Calculated properties

diamond (C), Hᵢ–Be_C complex, charge 0, Cs symmetry, local vibrational mode: the highest of 3, an asymmetric C-H-Be stretch
functional: r2SCAN meta-GGA
remark: may depend on the cell's size and k-points
Δω_harm (H→D at the defect): -782.5 1/cm
H/D wavenumber ratio in the harmonic approximation on deuteration of the defect: 1.366
change in harmonic vibrational frequency when carbon-13 replaces one carbon-12 atom 1.10 Å from the defect's hydrogen: -4.5 1/cm